crystal; space group; method; calculated VBM–CBM gap [eV]
Ge2NBr; Pmn21; PBE0@PBE; 2.0